Computed values

With HSE06 on r2SCAN geometries, we obtain for a Zn atom (neighbours O at 1.92, 1.98, 1.99 and 2.03 Å; H at 1.71 Å; nearest metal Zn at 2.92 Å; 1.71 Å from the defect) at interstitial H (charge 0; as H on metal; nearest metals Zn at 1.7 Å, In at 2.2 Å, Ga at 2.7 Å, Ga at 3.1 Å and Ga at 3.2 Å) in amorphous InGaZnO₄ (a-InGaZnO₄) (remark: a learned potential made the glass; the structure isn't a minimum in HSE06; this form is never the stable one in HSE06) a spin-up minus spin-down s-electron count in the atomic PAW sphere of -0.016 electrons, a np↑ − np↓ within the atomic PAW sphere of 0.001 electrons and a spin-up minus spin-down d occupation in the atom's PAW sphere of 0.091 electrons.